Simulation summary

[rVV10] TaMo₃Se₇Te (#1), Sb_Se (site 1 of 7), site fraction 1/14: near-Fermi-level density of states (DOS, window half-width ≈ 0.4 eV) = 0.558 states/eV per atom
[DFT-HSE06] BaMgS₂ (#62), (100) face, t_film = 3.6 Å: average nearest-neighbor distance = 2.487 Å, film thickness t from the outermost nuclear positions = 3.869 Å, shortest nearest-neighbor distance = 2.299 Å
[DFT-PBEsol] PdTl₂F₅ (#123), Fᵢ⁰, calculated in a cell of 32 atoms (remark: doubtful: the k-mesh, or the interpolation on it, may be too coarse): near-Fermi-level density of states (DOS, window half-width ≈ 0.4 eV) = 0.130 states/eV per atom
[DFT-PBEsol] mitrofanovite Pt₃Te₄: near-Fermi-level density of states (DOS, window half-width ≈ 0.4 eV) = 0.333 states/eV per atom
[DFT-r2SCAN] KTlSe₂ (#140), V_K⁰, 32-atom cell, chemical potentials of the pure elements: ΔEf = 3.50 eV
[SG4] BaPbAlBiO6 (F-43m): highest Gamma-point phonon wavenumber of the calculated cell = 695.8 cm⁻¹
[r²SCAN+rVV10] Al₂Ge₂O₇ (#11), In_Ge (site 1 of 2), site fraction 1/8: substitution energy E_sub = 2.54 eV
[DFT-PBEsol] Sc2ZrAl6 (P6/mmm), neutral Al-on-Zr antisite, 54-atom cell: near-Fermi-level density of states (DOS, window half-width ≈ 0.4 eV) = 0.368 states/eV per atom